HSE06 hybrid DFT predicts that MgP4 (P41212) has a theoretical min. direct gap of 2.14 eV.

HSE06 hybrid DFT predicts that CsLaTe4 (P4/nbm) has a theoretical min. direct gap of 1.75 eV.